When Y3Sb2Se (C2/m) is calculated with r2SCAN, the mean atomic volume is 28.0 A^3/atom.
We ran PBEsol on Hg3 Pb1 S3 Te1 (Pmn2_1, #31) (remark: doubtful) and found that its average ε∞ is 11.22 and its n_avg (long-wavelength limit, mean over directions) is 3.349.
We ran PET-MAD-S 1.6 (machine-learned potential) on NaLiSn2I6 (R3) and found that its bulk elastic modulus is 14 GPa.
We ran HSE06 on Co2 Nb5 Ta1 (I4/mmm, #139) (remark: without LO-TO splitting) and found that its highest Γ-point phonon frequency is 241 cm^-1.
We ran PET-MAD-S 1.6 (machine-learned potential) on Ge3 Si6 Sn1 (Imm2, #44) (ε_biax = +1.5% in the (100) plane) and found that its mean atomic volume is 22.7 A^3/atom.
We ran r2SCAN on Pd1 Si1 Te1 (F-43m, #216) and found that its ΔHf is 0.03 eV atom⁻¹.
When Ca1 F6 Mg1 Rb2 (Fm-3m, #225) is calculated with HSE06, the theoretical direct band gap is 9.090 eV.
We ran optB88-vdW on Ag1 Hf1 Zr4 (P4/mmm, #123) (remark: doubtful: it includes the strain energy of another functional's geometry) and found that its ΔHf is -0.04 eV atom⁻¹.